Calculated properties

Crystal	Space group	System	Method	Remark	Result
α-Ba2ZrF8	-	at 300 kelvin	r2SCAN meta-GGA	-	cubic-to-harmonic force ratio in percent at classical thermal displacements 17; percent 4-phonon contribution to τ⁻¹ of heat-carrying phonons 12; percentage of lattice thermal conductivity from wave-like tunnelling 36
Ag2CdGeTe3Se	Cm, monoclinic	-	r²SCAN+rVV10	-	mean Ag on-site force constant 56 N/m; mean Cd on-site force constant 67 N/m; mean Ge on-site force constant 160 N/m; mean Te on-site force constant 110 N/m; mean Se on-site force constant 115 N/m
stannite CuZn2GaSe4	I-42m, tetragonal	-	r²SCAN+SOC	The undoped crystal's own electrons and holes change the coefficient by 10 μV/K or more up to 10¹⁸ per cm³ at 900 K, and the second set's often at heavier doping and lower temperature too. Those values hang on the gap, and on giving electrons and holes the same relaxation time. r2SCAN usually makes a gap too narrow. HSE06 gives these bands a gap of 1.73 eV	equilibrium electron-hole pair density of the undoped crystal at 600 K 1.1e+15 per cm³; equilibrium electron-hole pair density of the undoped crystal at 900 K 6.2e+16 per cm³
LaYS2F2	P4mm, tetragonal	-	r2SCAN meta-GGA	-	wavenumber of the most intense infrared band 193 1/cm; integrated intensity of the strongest infrared absorption band 932 km/mol; sum of IR intensities 2912 km/mol; highest polar longitudinal optical phonon frequency 413 1/cm